First-principles data

formula, symmetry, system, functional, remark, result
ordered Mg0.5Zn0.5Se, P-4m2, "Ru at an interstitial site (Ru_i), chemically ordered alloy", HSE06, -, "d_min(Ru–Se), q = +2 2.67 angstrom; d_min(Ru–Zn), q = +1 2.63 angstrom; d_min(Ru–Zn), q = 0 2.55 angstrom"
amorphous HfSiO4, -, "reaction Hf-O + CH3OH → Hf-OCH3 + H-O of one molecule with one Hf-O bond, at one 1.87 Å bond picked for a low product, with the attacked Hf bonded to 6 O, and the leaving O to 2 Hf at an angle of 149° to the bond", rev-vdW-DF2 on r2SCAN+rVV10 geometries, the same calculation in r2SCAN+rVV10 missed its lab check on reaction energies; a learned potential made the glass; other bonds change too; the search is unsure in glasses with a metal; the attacked bond doesn't fully break, overall reaction energy from the free gas molecule and guest-free glass to the product (negative if downhill) -1.20 eV
4H-SiC, P63mc, "Cd on Si's site, 4H polytype, charge -1, spin 1/2, on the hexagonal site of Si, about C1 symmetry, nucleus: Si with 4 C at 1.84 to 1.89 Å, 1.84 Å from the atom with the most spin, mean of 2 alike", PBEsol on HSE06 geometries, -, atomic spin population (Voronoi partitioning) 0.006 electrons
CH4* → CH3* + H* on Al/Co-terminated CoAl(110) with 7.7 CH3/nm² preadsorbed, -, lateral cell area: 0.91 nm², rev-vdW-DF2, not checked against measurements; the program warned about an electronic state, ΔrE for separately adsorbed species 0.85 eV
reaction MoCpN(CO)* → MoCpN* + CO* on Mo(110) precovered with 10.7 O per nm², -, lateral cell area: 1.12 nm², optB88-vdW//rev-vdW-DF2, "the same calculation in rev-vdW-DF2 missed its lab check on clean surfaces' barriers; the layer has a lower arrangement that the search missed; the barrier may be far too high, as the path may not begin at the reactant's lowest pose; the layer rearranges into a higher form than its reference, and a lower one may exist; the clean surface was searched harder than the layer; it binds differently on the clean surface", "ETS(covered) − ETS(clean), both relative to the gas phase 1.99 eV"
"As dangling bond backed by one each of As, Ga and In, with an Cl atom added, near the interface of Al2O3 on As-terminated In0.5Ga0.5As(001)", -, "In0.5Ga0.5As side of interface 2 with Al2O3 (lower In0.5Ga0.5As(001) face, As-terminated), distance 1.3 Å", HSE06, one site in one model; the passivant also bonds to other atoms, "net spin moment, q = +1 1 μB; shortest interatomic distance from the Cl atom to a bonded neighbour, As, charge state +1 2.356 angstrom; q_IAO(Cl), charge state +1 -0.19 e; maximum on-site spin moment from Hirshfeld partitioning, on As, charge state +1 0.73 μB"
(001)-oriented polar orthorhombic Hf0.5Zr0.5O2 film (space group Pca2_1) between two short-circuited RuAl(110) electrodes, -, "d = 8 cation planes, ordered, CsCl-type RuAl strained to the film, ideal abrupt interfaces, one domain, P counted from cubic fluorite, top-interface coverage of 1/2 added O per outermost cation, polarized toward the top interface", TASK on r2SCAN+rVV10 geometries, not checked against measurements, internal electric field along the film normal (positive along the polarization) 0.1 MV/cm
o-HfO2, Pca21, "pair made of a Ti substitutional on Hf and H at an interstitial site (Ti_Hf–H_i), charge -2, spin 1/2, about C1 symmetry, nucleus: O with 1 Ti at 2.12 Å and 3 Hf at 2.13 to 2.23 Å, 2.12 Å from the atom with the most spin", PBEsol on HSE06 geometries, the electron may be partly the host's own, isotropic ¹⁷O HFCC 3.45 MHz; anisotropic ¹⁷O hyperfine coupling constant b (A∥ = a + 2b) -1.90 MHz; ¹⁷O CQ -0.83 MHz; atomic spin population (Voronoi partitioning) 0.017 electrons
zinc blende Al0.75Sc0.25N with Ca on 8.33% of the cation sites and Zr on 8.33% of the cation sites, -, "stress-free, one quasi-random Al28Sc12Zr4Ca4N48 cell", HSE06 on r2SCAN+rVV10 geometries, not checked against measurements, relative energy (wurtzite phase = 0) 130.4 meV per formula unit
Si(110) surface with all other sites capped by H, -, "band of the antisymmetric deformation of CH3 bonded to Si (mixed with the antisymmetric deformation of CH3 bonded to Ga; 2 modes per cell) at the reacting site after the step Ga(CH3)3(g) → Ga(CH3)2* + CH3* (at two bonded surface atoms (bare Si and bare Si)), A_cell = 1.3 nm²", rev-vdW-DF2, the product may have lower forms, intensity-weighted average harmonic wavenumber 1397 cm-1
"Si3H8(ads) on C54-TiSi2(111) (Si-term., 15.4 F/nm² preadsorbed)", -, lateral cell area: 1.36 nm², optB88-vdW//rev-vdW-DF2, the same calculation in rev-vdW-DF2 missed its lab check on clean surfaces; the surface itself rearranges; the layer rearranges into a lower form than its reference; an adsorbed state may be short-lived; it may split as it lands; the layer has a lower arrangement that the search missed; may include a further rebuilding of the surface; it binds differently on the clean surface, adsorption energy relative to that on the clean surface (positive = destabilized) 0.24 eV
additional rhodium atom in the amorphous GeO2 matrix, -, "q = +3 e, Fermi level in mid-gap, arithmetic mean over the global-minimum sites of the cells", PBEsol on r2SCAN geometries, not checked against measurements; a learned potential made the glass, formation energy in the Rh-rich limit (bulk Rh reference) 4.16 eV; solution energy relative to a free Rh atom -2.51 eV
non-crystalline In–Ga–Zn oxide with [In]:[Ga]:[Zn] = 3:2:1, -, "O atom (bonded to 4 In; 3.24 Å from the defect) at interstitial H (charge -1; as H on metal; nearest metals In at 1.8 Å, Zn at 2.1 Å, Ga at 2.7 Å, Zn at 3.1 Å and Ga at 3.5 Å)", r2SCAN, such values missed their lab check; a learned potential made the glass; usually not the lowest form at this charge, nuclear quadrupole coupling constant C_Q of ¹⁷O -1.73 MHz; EFG tensor asymmetry 0.48
the aqueous cleavage of the Si-N bond of Si(OH)3-NHSiH3 (a cluster model of silicon nitride) by F⁻, -, "4 further explicit waters, etchant at 1 mol/L, associative path", ωB97M-V/SMD//B3LYP-D4, this method missed its lab check; the change with temperature is unreliable; ωB97M-V's Si-N barriers are far below those from measured etch rates, Gibbs free energy of activation ΔG‡ at 80 °C for the greatest climb from the reactants or any previously reached minimum 71.7 kJ/mol; log10 of the Eyring rate constant per bond (s⁻¹) at 80 °C and 1 M etchant 2.3
"substitutionally Si-doped MgZnO2 (Pmc21, 12.5% of Mg sites, 2.6×10²¹ cm⁻³)", -, "ordered alloy phase, periodic dopants in the neutral charge state, undoped r2SCAN lattice vectors, spin-orbit effects omitted", TASK on r2SCAN geometries, not checked against measurements, ratio of free-electron concentration to dopant concentration 2
InAs(110) surface without adsorbates, -, "reaction H2S → SH* + H* (dissociative adsorption), lateral cell area of 1.57 nm²", rev-vdW-DF2//r2SCAN+rVV10, not checked against measurements, "ΔE_ads before reaction (negative if bound) -0.69 eV; reaction energy relative to the separated reactants 0.05 eV; reaction energy relative to the separated reactants, product at the best site found -0.68 eV"